Calculated properties

Calculations on Co on Al's site in Ga7AlAs8 (F-43m) (an ordered alloy) with r²SCAN with HSE06 band edges (remark: this method missed its lab check) yield a highest stable charge of 0.00 e and a lowest stable charge of -1 e.
With HISS, we obtain for Cr incorporated on the Ga sublattice (Cr$_{\mathrm{Ga}}$) in zinc-blende gallium(III) antimonide (overall spin moment 3 μB when the defect charge is 0, 4 μB when it is -1) (remark: may be a broken-symmetry spin state) a mass-weighted displacement ΔQ between the charge states (0/-1) of 3.48 amu^½ Å and a largest displacement of an atom between the charge states (0/-1) of 0.13 Å.